Simulation summary

O/Mo(110) (2×1), θ = 0.5 ML, threefold-hollow adsorption, one impact of a neutral 50 eV Ar atom, incident at 75° from the normal, on a line that passes 1.74 Å from O 1.1 Å above the top and 1.92 Å from O 1.1 Å above the top, slab at 0 K, depths below the host's highest atom, negative above it by r2SCAN molecular dynamics (remark: one trajectory, not a mean) -> depth of the projectile (at 26 fs) -3.16 Å, depth of the projectile (at 30.2 fs) -3.01 Å, depth of the projectile (at 55.9 fs) -2.40 Å, depth of the projectile (at 75.1 fs) -2.41 Å, depth of the projectile (at 97 fs) -3.29 Å, depth of the projectile (at 125.5 fs) -4.60 Å
SiH2I adsorbed on Si-terminated CoSi2(111) precovered with 1.8 PF3 per nm², 1.12 nm² cell by rev-vdW-DF2 -> net Bader charge on the adsorbate 0.00 e, work function change on adsorption 0.11 eV, highest harmonic wavenumber of the adsorbate 2090 cm-1
wurtzite AlN (P63mc), Si on Al's site next to Y on Al's site, in its lowest form at each charge by DD-r2SCAN (remark: not checked against measurements) -> lowest principal value of the elastic dipole (positive if it expands the crystal) (charge 0) 13.0 eV, middle principal value of the elastic dipole (positive if it expands the crystal) (charge 0) 13.3 eV, highest principal value of the elastic dipole (positive if it expands the crystal) (charge 0) 18.0 eV
adsorbate-free Ta(110) surface, ordered monolayer of the carboxylic acid C3H6O2 (R-COOH → RCOO* + ½ H2, R = ethyl), 4.35 molecules per nm², 1 per cell by r2SCAN+rVV10 on rev-vdW-DF2 geometries (remark: not checked against measurements; a carboxylate has bent over, and binds through its carbon too) -> reaction energy per molecule (from the uncoated surface and the gas, negative if favourable) -3.82 eV
C54 TiSi2 (101) twin boundary with Al substituting for Si, 1.24 solute atoms per nm², with a the shortest axis and c the longest by RPBE (remark: not checked against measurements) -> segregation energy from the same sort of site in bulk TiSi2 (negative if bound) (most stable site) -0.24 eV
an O vacancy holding one H in amorphous In-Al oxide (In:Al = 2:1), mean over sites by HISS + transition-state theory with r2SCAN prefactors (remark: a learned potential made the glass; not checked against measurements; in r2SCAN it would probably ionise first at some sites) -> log10 of the lowest-barrier hop's rate per second (charge +1, H moves among the metals, at 100 °C) -3.8, log10 of the lowest-barrier hop's rate per second (charge +1, H moves among the metals, at 250 °C) 1.1, log10 of the lowest-barrier hop's rate per second (charge +1, H moves among the metals, at 400 °C) 3.8
4H-carborundum (P6_3mc, hexagonal), C_{i}-O_{i}, net spin 0 μB at charge 0 and 1 μB at charge -1, in a metastable form at charge 0 by HISS (remark: such barriers missed their lab check, and real ones can be far lower) -> classical capture barrier from the configuration-coordinate curves (electron capture at charge 0) 0.48 eV, Marcus capture barrier (electron capture at charge 0) 0.50 eV, classical capture barrier from the configuration-coordinate curves (hole capture at charge -1) 1.41 eV, Marcus capture barrier (hole capture at charge -1) 1.06 eV
gas-phase dissociation MnEt(CO)4 → Mn(CO)4 + C2H5 by PBE0-D3(BJ)//ωB97X-D3(BJ) (remark: not checked against measurements; a ground state's spin is unsure) -> bond dissociation energy at 0 K 2.39 eV
H/Si(110), reaction H* + H* → H2(g) (recombinative desorption) at two top atoms that face each other across a trough (Si-H and Ge-H), 1.25 nm² cell by transition-state theory on HSE06-D3(BJ)//r2SCAN+rVV10 (remark: r2SCAN+rVV10 missed its lab check on barriers) -> log10 of the rate constant of crossing the barrier in s⁻¹ (400 °C) -1.1, log10 of the rate constant of crossing the barrier in s⁻¹ (600 °C) 2.6, log10 of the rate constant of crossing the barrier in s⁻¹ (800 °C) 4.9, log10 of the rate constant of crossing the barrier in s⁻¹ (1000 °C) 6.4
reaction SiH3Cl* → SiH3* + Cl* on Si-terminated IrSi(011) (axes b < a < c) precovered with 5.1 F per nm², 1.57 nm² cell by harmonic transition-state theory on r2SCAN+rVV10//rev-vdW-DF2 (remark: the same calculation in rev-vdW-DF2 missed its lab check on clean surfaces' barriers) -> log10 of the backward rate constant in s⁻¹ (300 °C, per site at unit coverages) -9.9, log10 of the reaction probability per collision from the gas (300 °C, if the layer doesn't block it) -12.8
O dangling bond with a single Ge back-bond near the GeO2/Ge(110) interface, 1.6 Å into the amorphous GeO2 from interface 1 by HSE (remark: one site in one model; one charge is only metastable; the defect moves or rebonds away from this site; a nearby site is lower; a lower state of another sort isn't counted; its rebonding leaves an atom further out short of a bond; this method missed its lab check) -> transition level above valence band of Ge (+1/0) -0.65 eV, transition level below conduction band of Ge (+1/0) 1.32 eV, transition level above valence band of amorphous GeO2 (+1/0) 2.57 eV, transition level below conduction band of amorphous GeO2 (+1/0) 2.62 eV
hafnium zirconate (Pc, monoclinic), La_{Hf}-H_{i}, polar orthorhombic phase, Hf and Zr in alternate (001) planes, charge +1, spin 1/2, about C1 symmetry, nucleus: O with 2 Hf at 2.04 to 2.14 Å and 1 Zr at 2.15 Å, 4.55 Å from the atom with the most spin by DD-PBE0 on HSE06 geometries (remark: a lower, rearranged state exists) -> isotropic ¹⁷O hyperfine coupling a -3.11 MHz, axial ¹⁷O hyperfine coupling b (A∥ = a + 2b) -3.86 MHz, quadrupole coupling eQVzz/h of ¹⁷O 1.44 MHz, net spin on the atom (in its Voronoi cell) 0.021 electrons
amorphous In-Ga-Zn-O (In:Ga:Zn = 1:2:1), Zn atom (neighbours O at 1.98, 1.98, 2.00 and 2.01 Å; nearest metal Ga at 2.79 Å), defect-free, quenched sample 6 by r2SCAN ΔSCF (remark: not checked against measurements; a learned potential made the glass) -> core-level Zn 2p binding-energy shift (relative to its element's mean in the defect-free film) 0.02 eV
a-Ga-Zn-O (cation ratio Ga:Zn = 1:2), Zn atom (bonded to 4 O and 1 H; to 4 O without the defect; 1.30 Å from the defect) at an O vacancy holding one H (charge -1; as H on metal; the missing O was bonded to 1 Ga and 2 Zn; nearest metals Zn at 1.3 Å, Zn at 2.0 Å, Ga at 2.7 Å, Ga at 3.2 Å and Ga at 3.4 Å) by LAK on r2SCAN geometries (remark: such values missed their lab check; a learned potential made the glass; metals trap two of the electrons, and in HSE06 such forms are almost never as stable as charge +1) -> quadrupole coupling C_Q of ⁶⁷Zn -8.5 MHz
adsorbate-free Al(111) surface, ordered monolayer of the sulfonic acid C18H38O3S (R-SO3H → RSO3* + ½ H2, R = octadecyl), 4.15 molecules per nm², 2 per cell by rev-vdW-DF2 (remark: not checked against measurements; a thicker slab binds a little more weakly) -> reaction energy per molecule (from the uncoated surface and the gas, negative if favourable) -3.54 eV, reaction energy per area (from the uncoated surface and the gas, negative if favourable) -14.7 eV/nm²
interstitial H near the interface of Si2N2O on Si(001), 0.1 Å into the amorphous Si2N2O from interface 2, bonded to 1 N at charge +1, bonded to 1 Si at charge -1 by HSE (remark: one site in one model; its depth differs with its charge; this method missed its lab check) -> transition level above valence band of Si (+1/-1) 0.98 eV, transition level below conduction band of Si (+1/-1) 0.15 eV, transition level above valence band of amorphous Si2N2O (+1/-1) 2.75 eV, transition level below conduction band of amorphous Si2N2O (+1/-1) 2.25 eV
a-In-Ga-O (cation ratio In:Ga = 1:1), O atom (bonded to 2 In and 1 Ga; 3.80 Å from the defect) at an O vacancy holding one H (charge +1; as H on metal; the missing O was bonded to 2 In and 2 Ga; nearest metals Ga at 2.1 Å, In at 2.2 Å, Ga at 2.4 Å, In at 2.9 Å and In at 3.4 Å) by LAK on r2SCAN geometries (remark: such values missed their lab check; a learned potential made the glass; the structure isn't a minimum in HSE06) -> quadrupole coupling C_Q of ¹⁷O 5.16 MHz
reaction SiH2C(CH3)(NCH3)2* → Me-amd* + SiH2* on Ni/Si-terminated NiSi(010) (axes b < a < c), Me-amd: N,N'-dimethylacetamidinate by harmonic transition-state theory on rev-vdW-DF2 (remark: this method missed its lab check on barriers) -> log10 of the forward rate constant in s⁻¹ (200 °C) 9.7, log10 of the forward rate constant in s⁻¹ (300 °C) 10.3, log10 of the forward rate constant in s⁻¹ (400 °C) 10.7, log10 of the backward rate constant in s⁻¹ (300 °C, per site at unit coverages) 1.9
a-In-Zn-O (cation ratio In:Zn = 1:2), O atom (bonded to 4 In; 2.54 Å from the defect) at an O vacancy (charge +2; the missing O was bonded to 3 In and 1 Zn; nearest metals In at 2.2 Å, Zn at 2.2 Å, In at 2.5 Å, In at 2.5 Å and Zn at 3.2 Å) by LAK on r2SCAN geometries (remark: such values missed their lab check; a learned potential made the glass; includes a lasting rearrangement of the glass; the sign means little, as η is near 1) -> quadrupole coupling C_Q of ¹⁷O -1.68 MHz
anatase TiO2 (I41/amd), F on O's site next to N on O's site, charge +1, spin 1/2, about Cs symmetry, nucleus: O with 3 Ti at 1.81 to 2.06 Å, 2.55 Å from the atom with the most spin by PBEsol on HSE06 geometries (remark: this charge is never the stable one) -> isotropic ¹⁷O hyperfine coupling a -0.71 MHz, axial ¹⁷O hyperfine coupling b (A∥ = a + 2b) -2.07 MHz, quadrupole coupling eQVzz/h of ¹⁷O 0.51 MHz, net spin on the atom (in its Voronoi cell) 0.014 electrons
HfO2 (Pca21), Y on Hf's site next to Y on Hf's site, in its lowest form at each charge by DD-r2SCAN (remark: the pair may not be bound; not checked against measurements) -> lowest principal value of the elastic dipole (positive if it expands the crystal) (charge -2, Fermi level at the valence band top) 16.6 eV, middle principal value of the elastic dipole (positive if it expands the crystal) (charge -2, Fermi level at the valence band top) 22.0 eV, highest principal value of the elastic dipole (positive if it expands the crystal) (charge -2, Fermi level at the valence band top) 29.7 eV
gaseous GeCl3(SMe), name: trichloro(methanethiolato)germane by G0W0@ωB97X-D3(BJ)//ωB97X-D3(BJ) -> binding energy of occupied level 1 (counted from the highest, with levels of like energy grouped) 10.1 eV, binding energy of occupied level 2 (counted from the highest, with levels of like energy grouped) 11.5 eV, binding energy of occupied level 3 (counted from the highest, with levels of like energy grouped) 12.0 eV, binding energy of occupied level 4 (counted from the highest, with levels of like energy grouped) 12.1 eV, binding energy of occupied level 5 (counted from the highest, with levels of like energy grouped) 12.6 eV, binding energy of occupied level 6 (counted from the highest, with levels of like energy grouped) 13.0 eV
α-cristobalite SiO2(101) with 4.9 single silanols per nm², band of the O-H stretch of hydrogen-bonded OH bonded to Si (the higher in wavenumber of 2 such; one mode per cell) at the reacting site before the step Zr-O-H* + HfCl4 → Zr-O-HfCl3* + HCl (earlier: ZrCl4 binds at O-H and loses Cl as HCl, then H2O replaces the grafted group's Cl with OH, releasing HCl (three times)), 1.6 nm² cell by GGA-PBEsol (remark: not checked against measurements; rough, from few k-points) -> infrared intensity (per cell, summed over both in-plane directions) 1000 km/mol
HfSiO4 (I41/amd), vanadium (V, which isn't a vacancy) on Hf's site by r2SCAN with HSE06 band edges (remark: this method missed its lab check on levels) -> zero phonon line (electron capture at charge 0) 4.33 eV, relaxation energy (electron capture at charge 0) 1.23 eV, mean phonon energy (electron capture at charge 0) 67 meV, lower bound on the Huang Rhys factor (electron capture at charge 0) 18.3, classical barrier to nonradiative capture (electron capture at charge 0) 1.94 eV, emission width at 300 K (electron capture at charge 0) 0.73 eV